Simulation summary

[r²SCAN+rVV10] Ba2Cd2As3 (C2/m), (111) surface: surface energy σ = 0.7 J/m²
[DFT-r2SCAN] orthorhombic intermetallic ErMnAl (Imma, orthorhombic), (211) slab: workfunction = 3.8 eV
[DFT-r2SCAN] monoclinic CsNbS₅ (cesium niobium sulfide) (P2₁/c, monoclinic), (101̄) slab (remark: perhaps lowered by a distortion): surface energy σ = 0.1 J/m²
[r²SCAN with the gap of HSE06, with independent particles] orthorhombic Ba₂ZnAs₂ (barium zinc arsenide) (Ibam, orthorhombic): maximum principal long-wavelength index of refraction = 3.13, E_0 (Wemple-DiDomenico model) = 3.3 eV
[r²SCAN+U] tetragonal BiNiO₄ (bismuth nickel oxide) (I4₁md, tetragonal): phonon mean free path at 50% cumulative lattice thermal conductivity at 300 K (BTE, r2SCAN+U) = 35.9 nm, four-phonon contribution to the total scattering rate of heat-carrying phonons at 300 K (BTE, r2SCAN+U) = 6.0 %
[Boltzmann equation in PET-OMat, on a structure that the potential relaxed and DFT didn't] Dy2NiPtO6 (P21/c), temperature: 300: κ_L,max/κ_L,min at 300 K (MLIP, BTE) = 1.28, avg. phonon linewidth/frequency (300 K, BTE, ML potential) = 3.00 %, off-diagonal fraction κ_OD/κ_L at 300 K (phonon Boltzmann transport, MLFF) = 11.00 %, 4-phonon scattering normalised by total scattering for heat-transporting modes at 300 K (phonon Boltzmann equation, MLFF) = 12.0 %, MFP below which phonons contribute 50% of κ_lat at 300 K (ML potential, BTE) = 31.7 nm
[DFT-r2SCAN] Ni₃In₂S₂ shandite: product λ⟨ω²⟩ of EPC constant and mean square phonon frequency = 142.5 meV², Allen-Dynes logarithmic average frequency ω_ln (r2SCAN, any SOC correction included) = 17.0 meV
[Boltzmann equation in r²SCAN+U] rhombohedral Mg₂Mn₃O₈ (magnesium manganese oxide) (R3̄m, rhombohedral) (remark: without scattering by spins): ratio of the largest to the smallest principal lattice thermal conductivity at 300 K in r2SCAN with a Hubbard U correction = 1.62, lowest directional κ_L at 300 K (r²SCAN+U) = 16.8 W/mK, r2SCAN+U BTE lattice thermal conductivity κ_lat at 300 K, averaged over x, y and z = 23.75 W/mK
[r²SCAN+rVV10] tetragonal intermetallic MnSn₄ (I4/mmm, tetragonal): cell volume per atom = 25 Å^3/atom
[DFT-r2SCAN] tetragonal BaTe₂ (barium telluride) (I4/mcm, tetragonal): modulus of rigidity (G) = 17 GPa, E-modulus = 43 GPa
[DFT-HSE06] trigonal Mg₂VO₃ (magnesium vanadium oxide) (P3̄m1, trigonal): theoretical VBM–CBM gap = 3.3 eV
[DFT-r2SCAN] tetragonal intermetallic VCr₈ (I4/mmm, tetragonal), (110) slab: workfunction = 4.6 eV
[DFT-r2SCAN] cubic intermetallic Nb₆PdPt (Pm3̄, cubic): density = 10.29 g/cm^3, energy relative to competing phases = 23 meV atom⁻¹, atomization energy per atom = 6.34 eV atom⁻¹, DOS(E_F) = 1.08 per eV per atom
[DFT-r2SCAN] tetragonal intermetallic MnCoAl₂ (I4/mmm, tetragonal), (100) slab: surface energy σ = 1.9 J/m²
[strained cells' levels (r²SCAN, without spin-orbit coupling)] tetragonal ordered ZnTe₀.₈S₀.₂ (I4̄, tetragonal), temperature: 600, bands: hse06, carriers: electrons, doping: 19: deformation potential constant E_1 for electrons = 7.1 eV
[r²SCAN+U] monoclinic La₂Ni₂O₅ (lanthanum nickel oxide) (C2/c, monoclinic): phonon mean free path at 50% cumulative lattice thermal conductivity at 300 K (BTE, r2SCAN+U) = 20.8 nm, four-phonon contribution to the total scattering rate of heat-carrying phonons at 300 K (BTE, r2SCAN+U) = 8.2 %